DFT results

[RPBE//rev-vdW-DF2] Al(EtCp)Cl adsorbed on Al-terminated RuAl(100) (remark: the same calculation in rev-vdW-DF2 missed its lab check): reaction energy to form it from solid aluminum and gaseous CH4, HCl and H2 = 6.75 eV